ordered WS1.75Te0.25 (P3m1), Cl_S center (site 2 of 7), 1 in 21
functional: PBE+D3(BJ)
remark: doubtful
net spin magnetisation per cell: 0.360 Bohr magnetons
highest spin moment of any atom: 0.066 Bohr magnetons

macedonite (TiPbO3), In_Pb center, 1 in 6
functional: PBEsol
net spin magnetisation per cell: 1 Bohr magnetons
highest spin moment of any atom: 0.172 Bohr magnetons

ordered Sn0.25Ge0.25Si0.5O2 (Pmmm), neutral V_Si center (site 2 of 2), 36-atom cell
functional: PBEsol
remark: doubtful: the moment doesn't fit the electron count, so bands are partly filled on this k-mesh
net spin magnetisation per cell: 3.376 Bohr magnetons
highest spin moment of any atom: 0.495 Bohr magnetons

ordered GeSn1.5Si0.5N4 (Pm), C_N center (site 3 of 8), 12.5% C
functional: LDA
net spin magnetisation per cell: 1 Bohr magnetons
highest spin moment of any atom: 0.716 Bohr magnetons

Cd3Hg3Se2STe3 (Cm), neutral Te-on-Hg antisite (site 2 of 2), 36-atom cell
functional: PBE+D4
remark: doubtful
net spin magnetisation per cell: 0.000 Bohr magnetons

GaBAs2 (P-4m2), Te_B center, 1 in 8
functional: PBE
remark: doubtful: the moment doesn't fit the electron count, so bands are partly filled on this k-mesh
net spin magnetisation per cell: 0.778 Bohr magnetons
highest spin moment of any atom: 0.092 Bohr magnetons

Sc4YN5 (C2/m), C_N center (next to 6 Sc), 1 in 15
functional: AM05
remark: doubtful
net spin magnetisation per cell: 0.005 Bohr magnetons
highest spin moment of any atom: 0.001 Bohr magnetons

n = 2 Ruddlesden–Popper Ti2Sr3O7, Y_Sr center (12-fold site), 1 in 6
functional: PBEsol
remark: doubtful: the moment doesn't fit the electron count, so bands are partly filled on this k-mesh
net spin magnetisation per cell: 0.708 Bohr magnetons
highest spin moment of any atom: 0.156 Bohr magnetons

LuRbSe2 (R-3m), Ba_Rb center, 1 in 7
functional: revTPSS
remark: doubtful
net spin magnetisation per cell: 0.237 Bohr magnetons
highest spin moment of any atom: 0.020 Bohr magnetons

ordered Ga0.5Al1.5O3 (R3), neutral V_Al center (site 3 of 3), 40-atom cell
functional: PBEsol
remark: doubtful
net spin magnetisation per cell: 2.999 Bohr magnetons
highest spin moment of any atom: 0.336 Bohr magnetons

pyrophanite (TiMnO3) (R-3), neutral Ti_Mn center, 40-atom cell
functional: mBJ
net spin magnetisation per cell: 3 Bohr magnetons
highest spin moment of any atom: 4.415 Bohr magnetons

MoNa2O4 (Fd-3m), neutral V_Mo center, 28-atom cell
functional: AM05
net spin magnetisation per cell: 6.001 Bohr magnetons
highest spin moment of any atom: 1.217 Bohr magnetons

ZnPbS2 (P6_3mc), neutral Pb_S center (4-fold site), 32-atom cell
functional: LDA
net spin magnetisation per cell: 0.000 Bohr magnetons
highest spin moment of any atom: 0.000 Bohr magnetons

half-Heusler ZnLiP, neutral Li_Zn center, 24-atom cell
functional: LDA
remark: doubtful
net spin magnetisation per cell: 0.326 Bohr magnetons
highest spin moment of any atom: 0.021 Bohr magnetons

ordered In0.75Ga0.25Te (P3m1), Pb_In center (site 2 of 3), 1 in 12
functional: PBE0
remark: doubtful
net spin magnetisation per cell: 0.497 Bohr magnetons
highest spin moment of any atom: 0.083 Bohr magnetons

ordered Ga0.5Al0.5P (R3m), neutral V_Ga center, under +4.5% of biaxial strain in the (0001) plane ({111} on the underlying cubic axes), 28-atom cell
functional: PBEsol
net spin magnetisation per cell: 2.926 Bohr magnetons
highest spin moment of any atom: 0.280 Bohr magnetons

BiSbSe2Te, As_Se center (next to 1 Bi and 2 Sb) in a sheet, 1 in 8
functional: PBE+D3(BJ)
remark: doubtful
net spin magnetisation per cell: 0.287 Bohr magnetons
highest spin moment of any atom: 0.059 Bohr magnetons

ordered W0.25Mo0.75Se1.5Te0.5 (P3m1), neutral W_Se center (site 2 of 6), 36-atom cell
functional: r²SCAN
remark: doubtful: the moment doesn't fit the electron count, so bands are partly filled on this k-mesh
net spin magnetisation per cell: 1.29 Bohr magnetons
highest spin moment of any atom: 0.768 Bohr magnetons

C (Fd-3m), P substituting for C, 1 in 54
functional: r²SCAN
remark: doubtful
net spin magnetisation per cell: 0.267 Bohr magnetons
highest spin moment of any atom: 0.022 Bohr magnetons

BiSbSeTe2 (Cm), neutral V_Sb center (site 1 of 2), 30-atom cell
functional: TPSS
remark: doubtful: the moment doesn't fit the electron count, so bands are partly filled on this k-mesh
net spin magnetisation per cell: 1.375 Bohr magnetons
highest spin moment of any atom: 0.111 Bohr magnetons

cristobalite-type BPO4 (I-4), Zn substituting for B, 12.5% Zn
functional: LDA
net spin magnetisation per cell: 1 Bohr magnetons
highest spin moment of any atom: 0.127 Bohr magnetons

AlS (P63mc), Br substituting for S (site 1 of 4), 1 in 24
functional: PBE+D3(BJ)
remark: doubtful
net spin magnetisation per cell: 0.370 Bohr magnetons
highest spin moment of any atom: 0.013 Bohr magnetons

Zn2NCl (P3m1), neutral V_Zn center (3-fold site), under +2% of biaxial strain in the (0001) plane (on the ordered crystal's own axes), 36-atom cell
functional: PBE+D3(BJ)
net spin magnetisation per cell: 1.999 Bohr magnetons
highest spin moment of any atom: 0.327 Bohr magnetons

SnWS3Se (P3m1), Br substituting for Se, 1 in 4
functional: r²SCAN+D3(BJ)
remark: doubtful
net spin magnetisation per cell: 0.127 Bohr magnetons
highest spin moment of any atom: 0.040 Bohr magnetons

GaInS3 (R3c), Zn_In center, 1 in 6
functional: PBE
net spin magnetisation per cell: 0.959 Bohr magnetons
highest spin moment of any atom: 0.068 Bohr magnetons

ordered MoS0.25Se1.75 (P3m1), neutral V_Mo center (site 2 of 4), 36-atom cell
functional: r²SCAN+D3(BJ)
remark: doubtful: the moment doesn't fit the electron count, so bands are partly filled on this k-mesh
net spin magnetisation per cell: 0.625 Bohr magnetons
highest spin moment of any atom: 0.078 Bohr magnetons

CdPtF6 (R-3), In substituting for Cd, 1 in 4
functional: r²SCAN
remark: doubtful
net spin magnetisation per cell: 0.993 Bohr magnetons

LaKTe2 (R-3m), neutral La_K center, 28-atom cell
functional: PBE
remark: doubtful
net spin magnetisation per cell: 0.329 Bohr magnetons
highest spin moment of any atom: 0.048 Bohr magnetons

CrNa2O4 (Cmcm), Ca_Na center (4-fold site), 1 in 12
functional: r²SCAN+rVV10
net spin magnetisation per cell: 1 Bohr magnetons
highest spin moment of any atom: 0.565 Bohr magnetons

matlockite-type SrFCl (P4/nmm), O substituting for F, 25% O
functional: rSCAN
net spin magnetisation per cell: 1 Bohr magnetons
highest spin moment of any atom: 0.850 Bohr magnetons

Al2InN3 (P3m1), Cd_Al center (site 2 of 4), 1 in 12
functional: LDA
net spin magnetisation per cell: 0.986 Bohr magnetons
highest spin moment of any atom: 0.446 Bohr magnetons

PbCsI3 (I4/mcm), S_I center (4-fold site), 16.7% S
functional: MS2
remark: doubtful
net spin magnetisation per cell: 0.245 Bohr magnetons
highest spin moment of any atom: 0.062 Bohr magnetons